Computed values

With r²SCAN, we obtain for Ti2V2Pd in I4/mmm a hyperbolic bandwidth of 0.00 eV and a mean imaginary dielectric constant ε₂ due to interband transitions at wavelengths of 800 to 2500 nm of 58.